First-principles data

Calculations on BeMg3Se2Te2 (Pmm2) with DFT (r2SCAN) yield a formation enthalpy of -1.1 eV per atom.